{"formula": "NaPbBiTe3", "sg": "Cm", "xc": "r2SCAN", "E_form [eV atom⁻¹]": -0.6}
{"formula": "RbAuTe2", "sg": "P4/mbm", "xc": "HSE06", "computed bandgap energy [eV]": 1.4}
{"formula": "Na2NiTe", "sg": "Cmcm", "xc": "PBE", "volume [Å^3/atom]": 24}
{"formula": "RhPdAs", "sg": "P4/nmm", "xc": "r2SCAN+rVV10", "volume [Å^3/atom]": 15}
{"formula": "NaMn2PN4", "sg": "I-42m", "xc": "r2SCAN", "E_form [eV atom⁻¹]": -0.6}
{"formula": "Mn2CrO4", "sg": "Fd-3m", "xc": "r2SCAN+U", "highest magnetic moment on any atom [μ_B]": 4.16}
{"formula": "CsNa4Au", "sg": "I4/mcm", "xc": "r2SCAN", "volume [Å^3/atom]": 43}
{"formula": "silver tetrachloroaurate", "sg": "P21/c", "xc": "r2SCAN", "computed minimum direct band gap [eV]": 0.84}
{"formula": "LuOsIrB2", "sg": "Fdd2", "xc": "r2SCAN", "theoretical density [g cm⁻³]": 13.47, "energy above the convex hull of competing phases [meV atom⁻¹]": 13, "cohesive energy [eV atom⁻¹]": 7.06, "Fermi-level density of states [per eV per atom]": 0.23}
{"formula": "MnNi2", "sg": "I4/mmm", "xc": "r2SCAN+rVV10", "net spin moment [Bohr magnetons per atom]": 0.0}
{"formula": "LaAuTe", "sg": "Pnma", "xc": "HSE06", "computed minimum direct band gap [eV]": 0.19}
{"formula": "Cr2VO6", "sg": "P42/mnm", "xc": "r2SCAN+U", "theoretical density [g cm⁻³]": 4.81, "energy above the convex hull of competing phases [meV atom⁻¹]": 39, "Fermi-level density of states [per eV per atom]": 0.16}